Computed values

Q: What does DFT-r2SCAN give for V5Ge3 (P63/mcm)?
A: The V root mean square displacement (1D RMSD) at 298 K is 0.072 angstrom and the Ge root mean square displacement (1D RMSD) at 298 K is 0.066 angstrom.

Task: estimate the DFT-r2SCAN result for InLa3S6 (#18).
Answer: La root mean square displacement (1D RMSD) at 298 K 0.088 angstrom, In root mean square displacement (1D RMSD) at 298 K 0.109 angstrom and S root mean square displacement (1D RMSD) at 298 K 0.096 angstrom

Q: What does r2SCAN+rVV10 give for CdSr2As2 (#36)?
A: The Sr root mean square displacement (1D RMSD) at 298 K is 0.108 angstrom, the Cd root mean square displacement (1D RMSD) at 298 K is 0.107 angstrom and the As root mean square displacement (1D RMSD) at 298 K is 0.100 angstrom.

Task: estimate the DFT-r2SCAN result for YCa2SbO6 (#7).
Answer: Ca root mean square displacement (1D RMSD) at 298 K 0.082 angstrom, Y root mean square displacement (1D RMSD) at 298 K 0.080 angstrom, Sb root mean square displacement (1D RMSD) at 298 K 0.056 angstrom and O root mean square displacement (1D RMSD) at 298 K 0.094 angstrom

Task: estimate the DFT-r2SCAN result for RhCaSr2O6 (#14).
Answer: Sr root mean square displacement (1D RMSD) at 298 K 0.093 angstrom, Ca root mean square displacement (1D RMSD) at 298 K 0.073 angstrom, Rh root mean square displacement (1D RMSD) at 298 K 0.060 angstrom and O root mean square displacement (1D RMSD) at 298 K 0.096 angstrom

Task: estimate the r2SCAN+U result for MoGaO3 (#15).
Answer: Ga root mean square displacement (1D RMSD) at 298 K 0.073 angstrom, Mo root mean square displacement (1D RMSD) at 298 K 0.067 angstrom and O root mean square displacement (1D RMSD) at 298 K 0.088 angstrom

Task: estimate the r2SCAN+rVV10 result for orthorhombic PdSe2.
Answer: Pd root mean square displacement (1D RMSD) at 298 K 0.116 angstrom and Se root mean square displacement (1D RMSD) at 298 K 0.107 angstrom

Task: estimate the DFT-r2SCAN result for FeCuSr2O3S (#129).
Answer: Sr root mean square displacement (1D RMSD) at 298 K 0.079 angstrom, Cu root mean square displacement (1D RMSD) at 298 K 0.131 angstrom, Fe root mean square displacement (1D RMSD) at 298 K 0.067 angstrom, O root mean square displacement (1D RMSD) at 298 K 0.089 angstrom and S root mean square displacement (1D RMSD) at 298 K 0.088 angstrom